Q: What does binary-encounter-Bethe (BEB) theory on G0W0 levels//ωB97X-D3(BJ) give for gaseous ZrCpCl (name: chloro(cyclopentadienyl)zirconium) (remark: not checked against measurements)?
A: The peak total electron-impact ionization cross section is 21.3 Å² and the electron energy at the peak of the ionization cross section is 66 eV.

Q: What does rev-vdW-DF2 give for the band of the bend of SiH bonded to three Si (4 modes per cell) at the reacting site before the step O-H* + O-MoO2Cl* → (O)2MoO2* + HCl (earlier: MoO2Cl2 binds at O-H and loses Cl as HCl) on dimerized Si(100)-(2×1) slab with one Si–OH and one Si–H bond per dimer (all Si–OH on the same side of the row) (in-plane cell area of 1.2 nm²)?
A: The harmonic wavenumber (intensity-weighted mean) is 589 cm-1.

Q: What does LAK on r²SCAN+rVV10 geometries give for Mo-site-doped 2H-MoSe2 (P63/mmc) with an atomic ratio Mn/(Mo + Mn) of 4.17% (6.7×10²⁰ cm⁻³) (bulk layered material, dopants in the neutral charge state, periodically repeated, pristine-host r2SCAN+rVV10 cell, C2v (mm2) point symmetry at the dopant site, without SOC) (remark: not checked against measurements; another form is close in energy, and other methods may prefer it)?
A: The computed gap between the doped cell's filled and empty bands (at the sampled k-points) is 0.397 eV.

Task: estimate the LAK on r²SCAN geometries result for a Zn atom (bonded to 4 O; 2.90 Å from the defect) at an O vacancy with one H 3.5 Å away (charge -1; as H on metal; the missing O was bonded to 1 In and 3 Zn; the metals nearest to the vacant site are Zn at 1.5 Å, Zn at 2.0 Å, Zn at 2.1 Å, In at 2.1 Å and In at 3.5 Å) in amorphous oxide of In and Zn in the atomic ratio 1:3 (remark: such values missed their lab check; a learned potential made the glass; it may ionize in a larger cell; metals trap two of the electrons, and in HSE06 such forms are almost never as stable as charge +1).
Answer: quadrupole coupling C_Q of ⁶⁷Zn 17.5 MHz

Q: What does RPBE give for Ir(111)/Ru(0001) (coherent interface, interfacial solute: Mn) (1 solute per 0.77 nm², 1:1 surface unit cell match, twist angle 0°, Ru strain 0.5% and 0.5%) (remark: not checked against measurements; an idealized interface, with no sites tried inside the Ru)?
A: The segregation energy from a substitutional site in bulk Ir (negative if bound) (most stable site) is 0.03 eV.

Task: estimate the HSE06 hybrid DFT result for (V_O + N) near the interface of amorphous SiO2 with overlying monoclinic HfO2(001) (z = 0.5 Å into m-HfO2, with z = 0 at interface 2) (remark: one site in one model).
Answer: net spin moment (charge state -1) 0.00 μB, length of the N atom's shortest bond, to Si (charge state -1) 1.701 Å and intrinsic atomic orbital (IAO) charge of the N atom (charge state -1) -1.04 e

Task: estimate the binary-encounter-Bethe (BEB) theory on Hartree-Fock orbitals with an ωB97M-V threshold result for gaseous ScCl2(NiPr2) (name: dichloro(diisopropylamido)scandium) (remark: not checked against measurements).
Answer: total electron-impact ionization cross section at 10 eV 0.317 Å², total electron-impact ionization cross section at 12 eV 0.689 Å², total electron-impact ionization cross section at 15 eV 3.16 Å², total electron-impact ionization cross section at 20 eV 9.04 Å², total electron-impact ionization cross section at 30 eV 17.6 Å² and total electron-impact ionization cross section at 50 eV 24.9 Å²

Q: What does r²SCAN molecular dynamics give for the recoil ejection of F from the surface of fluorinated (0001) surface of α-Al2O3, with 5.1 terminal and 5.1 bridging F per nm² (14.99 eV F recoil perpendicular to and away from the surface, site 2.33 Å below the outermost atom, 3 F–Al surface bonds, cell area 1.37 nm², 0 K, one run)?
A: The kinetic energy of the F along the normal (at 4.41 fs) is 14.08 eV, the kinetic energy of the F along the normal (at 9.07 fs) is 11.75 eV, the kinetic energy of the F along the normal (at 13.39 fs) is 8.83 eV, the kinetic energy of the F along the normal (at 19.45 fs) is 5.75 eV, the kinetic energy of the F along the normal (at 26.44 fs) is 3.97 eV and the kinetic energy of the F along the normal (at 35.99 fs) is 2.65 eV.

Q: What does r²SCAN+rVV10 on rescaled r²SCAN geometries give for the bound C–vacancy pair, with the vacancy on the Si site, in titanium disilicide (Cmcm) (lowest in energy of the symmetry-distinct Si sites) (remark: not checked against measurements)?
A: The log10 of the vacancies per host atom needed to trap half of the C (100 °C) is -18.3, the log10 of the vacancies per host atom needed to trap half of the C (400 °C) is -10.6 and the log10 of the vacancies per host atom needed to trap half of the C (800 °C) is -7.0.

Q: What does dielectric-dependent range-separated hybrid r²SCAN give for S_Se–V_Se complex with both defects in the same Se plane of free-standing monolayer 2H-WSe2 (remark: such values missed their lab check)?
A: The transition level above valence band (0/-1) is 1.95 eV, the transition level below conduction band (0/-1) is 0.63 eV and the transition level relative to the vacuum level (0/-1) is -3.82 eV.

Q: What does ωB97M-V/SMD//B3LYP-D4 give for the third intermediate in the aqueous cleavage of the Si-O bond of Si(OH)3-OHf(OH)3 (a cluster model of a silicate of Hf) by H3PO4 (3 further explicit waters, etchant at 1 mol/L, associative path; at this point: adduct)?
A: The Si-O Wiberg bond order (bond to the leaving group) is 0.46, the intrinsic atomic orbital charge on the central Si is 1.89 e and the intrinsic atomic orbital charge on the leaving O is -0.82 e.

Task: estimate the r²SCAN + T-matrix and Boltzmann transport result for substitutional B on the In site in bixbyite indium(III) oxide (Ia-3) (In site (C2), +2 charge, off-site B relaxation, phonon–carrier scattering neglected, defect density 1e20 cm⁻³, 300 K, RTA) (remark: this method missed its lab check on dopants that give free carriers; the defect's scattering is probably a little low).
Answer: phonon frequency (below which 50% of the heat is carried) 1.2 THz and phonon mean free path (below which 50% of the heat is carried) 180 nm

Task: estimate the harmonic transition-state theory on optB88-vdW//rev-vdW-DF2 result for the reaction Ir(EtCp)(chd)* → Ir(cyclo[CH2CHCHCHCHCH])(EtCp)* + H* on Ir(111) precovered with 1.2 (EtCp) per nm² (1.61 nm² cell, chd: 1,3-cyclohexadiene) (remark: the same calculation in rev-vdW-DF2 missed its lab check on clean surfaces' barriers; may be too fast, as any rise to the separated fragments isn't counted).
Answer: log10 of the forward rate constant in s⁻¹ (200 °C) 6.8, log10 of the forward rate constant in s⁻¹ (300 °C) 8.0 and log10 of the forward rate constant in s⁻¹ (400 °C) 8.9

Task: estimate the PBEsol + Kubo-Greenwood result for Mo randomly substituted for Hf in hafnium mononitride (Fm-3m) (mean over directions with stationary atoms, defect-to-lattice-site ratio 12.0:100, or 24% of the hafnium positions) (remark: the true value may be far higher, owing to localization; functionals differ widely on it).
Answer: residual resistivity 250 μΩ cm and residual resistivity per defect concentration 21 μΩ cm per % of sites

Q: What does HSE06 hybrid DFT give for Si dangling bond with three Si back-bonds in the presence of added O, near the nitrided SiO2/Si(001) interface (1.4 Å deep in Si, measured from interface 1) (remark: one site in one model; shallow levels aren't counted; a lower structure may be missing; the passivant also bonds to other atoms; the defect moves or rebonds away from this site)?
A: The stable charge with the Fermi level at the VBM of Si is 1 e and the stable charge with the Fermi level at the CBM of Si is -1 e.

Q: What does LAK on r²SCAN geometries give for a Zn atom (bonded to 4 O; to 5 O without the defect; 2.28 Å from the defect) at an O vacancy holding two H (charge +2; as one H on metal and a hydroxyl; the missing O was bonded to 3 In and 1 Zn; nearest metals In at 2.0 Å, Zn at 2.3 Å, In at 2.4 Å, In at 2.8 Å and Zn at 2.8 Å) in amorphous multicomponent oxide with In, Ga and Zn cations in a mole ratio of 2:1:3 (remark: such values missed their lab check; a learned potential made the glass)?
A: The quadrupole coupling C_Q of ⁶⁷Zn is -20.2 MHz.